First-principles data

[HSE06+D3] S2 Sb1 (#12), 2D sheet, 4 layers thick: nearest-neighbor distance averaged over all atoms = 2.297 Å, thickness d from the bottommost to the topmost atom = 18.02 Å, mean interlayer distance = 5.197 Å